Simulation summary

HSE06 on r2SCAN geometries run on amorphous In-Ga-Zn-O (In:Ga:Zn = 2:1:3), Zn atom (bonded to 5 O; to 4 O without the defect; 3.00 Å from the defect) at interstitial H (charge -1; as a hydroxyl; nearest metals Zn at 2.3 Å, Zn at 2.4 Å, Zn at 2.5 Å, In at 2.5 Å and Zn at 2.7 Å) (remark: such values missed their lab check; a learned potential made the glass; it may ionize in a larger cell; metals trap two of the electrons, and in HSE06 such forms are almost never as stable as charge +1; includes a lasting rearrangement of the glass; the sign means little, as η is near 1) finished: ⁶⁷Zn NQCC (C_Q) = 14.4 MHz
HISS run on As dangling-bond defect (two As–Ga back bonds, one As–Al) in the interfacial region of Al2O3 on As-terminated GaAs(001), 1.0 Å into the GaAs from interface 2, the lower As-terminated (001) face of GaAs against Al2O3, Fermi level at the VBM of GaAs, against H2 molecules (remark: one site in one model; not checked against measurements) finished: E^f (q = +1), H-passivated site as reference = -1.17 eV, E^f (q = -1), H-passivated site as reference = 1.35 eV
r2SCAN+rVV10 run on amorphous SiO2 surface carrying 4.1 × 10¹⁴ OH/cm², band of the antisymmetric C-H stretch of CH3 bonded to N (the higher in wavenumber of 2 such; 3 modes per cell) at the reacting site before the step O-H* + O-Hf(NEtMe)3* → (O)2Hf(NEtMe)2* + HNEtMe (earlier: Hf(NEtMe)4 binds at O-H and loses NEtMe as HNEtMe), lateral cell size 1.5 nm² (remark: one small patch, and a learned potential made the glass) finished: ⟨d⟩ of the stretching bonds = 1.093 Å, bond-parallel Cartesian force constant k_∥ between the two bonded atoms = 29.8 eV/Å²
r2SCAN on r2SCAN+rVV10 geometries run on β-Si3N4(0001) with 6.0 NH2 and 6.0 NH per nm², Zn atom (bonded to 2 C, and to N of the surface) of intact adsorbed ZnMe2, coverage 0.67 per nm² finished: Zn Bader charge (ground state) = 0.85 e, QTAIM charge of Zn in the presence of the core hole, including the hole's charge = 1.41 e, adsorbate Bader electron gain in the core-hole state (overstates charge transfer) = 0.14
DFT-HSE06 run on interstitial F in non-crystalline In-Zn oxide of metal ratio In:Zn = 2:1, fluoride site at q = -1, F–In bond lengths 2.08 and 2.12 Å, Fermi level at the CBM, referenced to ½F2 (remark: a learned potential made the glass; not checked against measurements; one site in one model) finished: ΔE_f (charge -1) = -3.16 eV
r2SCAN ΔSCF on r2SCAN+rVV10 geometries run on bare Rh(111) surface, C atom (in C6H14NSi; bonded to 3 H and C; one of 4 alike) of reacted SiH3(NiPr2) (split into C6H14NSi (on Rh) and 3 × H (on Rh)), coverage = 1.01/nm2 (remark: not checked against measurements; other products may be lower) finished: C 1s core-level shift in the initial-state approximation (referenced to C bonded to 3 H and C in gas-phase SiH3(NiPr2), with the pre-adsorption work function added) = 0.95 eV
r2SCAN+rVV10 run on shorted MIM structure of (001)-oriented P4mm BaTiO3 with (110)-oriented, oxygen-terminated RuO2 plates, 11 cation planes thick, ending in TiO2, rutile RuO2 strained to fit the film, abrupt single-domain model (remark: not checked against measurements) finished: out-of-plane zero-field polarization of the structure at the film center = 19.6 μC/cm2, out-of-plane strain at the film center relative to bulk with the same in-plane lattice parameters = -0.5 %, mean out-of-plane polar shift between the cation and anion sublattices in the bulk = 0.14 Å
HISS run on Si dangling bond back-bonded to one Ge, one O and one Si near the interface of HfO2/SiO2 on Si0.75Ge0.25(001) pseudomorphically strained to Si, 0.6 Å into the Si0.75Ge0.25 from interface 1, the upper (001) face of Si0.75Ge0.25 against SiO2, total charge +1, reaction: Si-H + H on an anion → bare Si + H2 (remark: one path at one site in one model; the reactants have a lower arrangement; the same calculation in HSE06 missed its lab check) finished: E_TS − E_IS = 0.32 eV, energy of reaction (final minus initial state) = 0.07 eV
r2SCAN+rVV10 run on one Sn atom on free-standing monolayer 1H-WS2 with a vacancy of one W and three of its S neighbours (cut from the upper face), where it lands from above, in a periodic sheet of 77 atoms finished: energy of the highest occupied state referenced to the atom-side vacuum level = -5.13 eV, lowest unoccupied molecular orbital (LUMO) energy with respect to the vacuum on the atom's side of the sheet = -4.72 eV
ωB97X-D3(BJ) run on SiHCl3 + AlI3 → SiCl3I + AlHI2 ligand-exchange transition state in the gas phase, singlet pathway finished: interatomic distance R(Al-H) of the incipient bond = 1.70 Å, Mayer bond index for the forming Al-H bond = 0.39
DFT-PBEsol run on Gd-doped layered hexagonal Al0.67Sc0.33N (2.08% of cation sites, layers held flat), no applied stress, one SQS realization with cell contents Al31Sc16GdN48 (remark: not checked against measurements) finished: energy above the wurtzite phase = 48.4 meV per formula unit
RPBE run on Ti cluster with 5 atoms on Cu(111), lowest-energy structure found, unreacted with the surface (remark: the same calculation in r2SCAN+rVV10 missed its lab check) finished: binding energy per atom relative to isolated adatoms (positive = bound) = 0.81 eV, detachment energy of one atom to an isolated adatom = 1.03 eV, formation energy per atom with respect to bulk metal = 1.06 eV, E_b = (E_slab + n E_atom − E_cluster/slab)/n = 3.75 eV, fragmentation energy, N → 3 + 2 atoms, both fragments adsorbed = 1.20 eV